DFT results

According to MS-B86bl, a N-for-S substitution (site 3 of 5) in ordered Zr₀.₆Ti₀.₄S₂ (space group P1̄, no. 2) (1 in 20) (remark: doubtful: it includes the strain energy of another functional's geometry) has a ΔE_sub of 1.68 eV. At the PBEsol level, the (100) face of Ba₂HgSb₂ (space group Cmc2₁, no. 36) (9.7 Å film) shows a theoretical minimum direct band gap of 0.910 eV.